DFT results

* cubic perovskite LaTiO3, (210) surface plane, TiO2-terminated, with LaO beneath: DFT (r2SCAN) vacuum work function 2.23 eV
* Hf3Pd4P3 (space group Pnma), (001) surface, ending in Pd over Pd2P: DFT (r2SCAN) outward relaxation of surface Pd atoms relative to the slab center -0.24 angstrom